Calculated properties

r2SCAN+rVV10 gives the ordered Mg0.75Zn0.25Te (210) surface (#215) (terminated by Te over 2 Mg, from the bulk band edges) an electron affinity χ of 3.66 eV.
HSE06 predicts that the Co(C4H6N8)(N3)2 (001) surface (#2) (terminated by N over H, from the bulk band edges) has an electron affinity χ of 3.06 eV.
HSE06 gives the Ba2SiTe4 (010) surface (#11) (terminated by Te over Ba2SiTe2, from the bulk band edges) an electron affinity χ of 3.67 eV.
HSE06 gives the CoO2H2 (100) surface (#12) (terminated by OH over Co, from the bulk band edges) an electron affinity χ of 0.31 eV.
r2SCAN+rVV10 gives the SrXe3F18P2 (100) surface (#12) (terminated by 3 F over F, 2 Xe, F, 2 Xe, F (out of 3 F) and F, from the bulk band edges) an electron affinity χ of 5.14 eV.
HSE06 gives the Ir3Si5 (010) surface (#14) (terminated by half a layer of Ir2Si2 over Si, 2 Ir, Si, Si, 2 Si, 2 Ir, Si, Si, Ir, 2 Si, 2 Si, Ir, Si, Si, 2 Ir, 2 Si, Si, Si, 2 Ir, Si, Ir2Si2 and Si, from the bulk band edges) an electron affinity χ of 3.45 eV.
r2SCAN+rVV10 gives the BaSeF (110) surface (#12) (terminated by Ba over F, from the bulk band edges) an electron affinity χ of 1.87 eV.
HSE06 gives the TaCu3Te3Se (0001) surface (#160) (terminated by 3 Cu over Se, from the bulk band edges) an electron affinity χ of 4.34 eV.
HSE06 gives the IrF5 (110) surface (#15) (terminated by F over F and F, from the bulk band edges) an electron affinity χ of 8.02 eV.
r2SCAN+rVV10 predicts that the (11-1) surface of Cu2InGaTe2Se2 (C2) (ending in Cu over Te, from the bulk band edges) has an electron affinity χ of 4.50 eV.
HSE06 gives the Nb2SrBa3O9 (01-11) surface (#164) (terminated by BaO over Ba, from the bulk band edges) an electron affinity χ of 0.03 eV.
HSE06 predicts that the Ti3Ba4O10 (110) surface (#42) (terminated by half a layer of O over half a layer of O, BaO, Ti, half a layer of O and BaO, from the bulk band edges) has an electron affinity χ of 2.50 eV.
r2SCAN+rVV10 predicts that the WSeS (0001) surface (#164) (terminated by S over W, from the bulk band edges) has an electron affinity χ of 4.42 eV.
r2SCAN+rVV10 gives the (1110) surface of Mg3Hg2Se5 (I-4m2) (ending in Mg3Hg2Se5 over Mg3Hg2Se5, from the bulk band edges) an electron affinity χ of 4.81 eV.
r2SCAN predicts that the FeMgCuLaO6 (010) surface (#7) (terminated by O over O and La, from the bulk band edges) has an electron affinity χ of 5.15 eV.
r2SCAN+rVV10 gives the (100) surface of HgZnTe2 (P-4m2) (ending in half a plane of ZnTe over HgTe, from the bulk band edges) an electron affinity χ of 4.76 eV.